First-principles data

[DFT-r2SCAN] niobium vanadium carbide (Nb2V2C3) [C2/m], (110)-oriented surface, 8.7 Å film: specific surface energy = 3.2 J/m^2
[vdW-DF] intermetallic TiTaW(11-20) surface [P3m1], 4.5 Å film (remark: doubtful: it includes the strain energy of another functional's geometry): specific surface energy = 2.4 J/m^2
[N12] calcium platinum silicide (CaPt3Si) [I4mm], (100)-oriented surface, 8.0 Å film (remark: doubtful: it includes the strain energy of another functional's geometry): specific surface energy = 1.4 J/m^2
[GAM] HfZrSn [Pnma], (001) surface, 13.6 Å film (remark: doubtful: it includes the strain energy of another functional's geometry): specific surface energy = 2.0 J/m^2
[PET-OMAD-S (machine-learned potential)] intermetallic MgPd5Zn2(100) surface [I4/mmm], 6.1 Å film: specific surface energy = 1.6 J/m^2
[DFT-r2SCAN] yttrium copper silicide (Y3Cu4Si2) [C2/m], (001)-oriented surface, 7.7 Å film: specific surface energy = 1.2 J/m^2
[rev-vdW-DF2] Mg2GeO4(001) surface [Fddd], 13.5 Å film (remark: doubtful: it includes the strain energy of another functional's geometry): specific surface energy = 1.2 J/m^2
[MACE-MPA-0 (machine-learned potential)] VWGeSi3 [Amm2], (010) surface, 9.0 Å film: specific surface energy = 1.6 J/m^2
[HSEsol] titanium iridium germanide (TiIrGe) [P-6m2], (11-20)-oriented surface, 6.4 Å film (remark: doubtful: it includes the strain energy of another functional's geometry): specific surface energy = 2.3 J/m^2
[DFT-HSE06] hafnium zirconium niobium nitride (HfZr3NbN5) [I4mm], (110)-oriented surface, 4.5 Å film (remark: doubtful: it includes the strain energy of another functional's geometry): specific surface energy = 1.5 J/m^2
[DFT-r2SCAN] BiAl2SbO8(010) surface [Cmmm], 9.8 Å film: specific surface energy = 0.9 J/m^2
[MACE-MPA-0 (machine-learned potential)] intermetallic V5Cr4Zn(110) surface [P4/mmm], 8.2 Å film: specific surface energy = 2.5 J/m^2
[DFT-PBEsol] vanadium carbide (V3C2) [R-3c], (0001)-oriented surface, 4.6 Å film: specific surface energy = 3.6 J/m^2
[DFT-PBEsol] TiAlN [I-4m2], (100) surface, 8.3 Å film: specific surface energy = 1.2 J/m^2
[r²SCAN+SOC] HfAuN [Pmmn], (100) surface, 9.2 Å film: specific surface energy = 1.7 J/m^2
[DFT-PBEsol] wurtzite-derived Mg2SbN3 [Cmc21], (100) surface, 15.4 Å film: specific surface energy = 1.3 J/m^2
[PET-MAD-S 1.6 (machine-learned potential)] magnesium hafnium platinum antimonide (MgHfPt2Sb2) [I-42d], (110)-oriented surface, 8.9 Å film: specific surface energy = 1.2 J/m^2
[DFT-r2SCAN] barium nickel germanide (BaNiGe) [P4/nmm], (101)-oriented surface, 11.3 Å film: specific surface energy = 0.6 J/m^2
[WC] intermetallic SrScSn(100) surface [P4/nmm], 11.9 Å film (remark: doubtful: it includes the strain energy of another functional's geometry): specific surface energy = 0.9 J/m^2
[DFT-PBEsol] intermetallic La2Pt3PdSn2(11-20) surface [P3m1], 9.2 Å film: specific surface energy = 1.2 J/m^2
[DFT-r2SCAN] intermetallic HfTa5Mo4(110) surface [P4/mmm], 4.5 Å film: specific surface energy = 2.6 J/m^2
[MACE-MPA-0 (machine-learned potential)] intermetallic Ni7Cu2(10-10) surface [P-62m], 11.7 Å film: specific surface energy = 2.0 J/m^2
[DFT-r2SCAN] Nb5Mo [P4/mmm], (110) surface, 9.2 Å film: specific surface energy = 2.4 J/m^2
[DFT-r2SCAN] intermetallic NbSn2(100) surface [I4/mmm], 5.4 Å film: specific surface energy = 1.3 J/m^2